{"compound": "a-InGaZnO₄ (low density, 5.24 g/cc)", "system": "O atom (bonded to 2 In and 1 Ga at 1.83 to 2.21 Å), quenched sample no. 7, free of defects", "method": "r2SCAN with semicore states", "remark": "such values missed their lab check; a learned potential made the glass", "oxygen-17 quadrupolar coupling C_Q [MHz]": 5.63}